Calculated properties

| compound | symmetry | method | formation energy [eV/atom] |
|---|---|---|---|
| Mo₃S₃Se₂Te | P3m1, No. 156 | HSE06+D3(BJ) | -0.81 |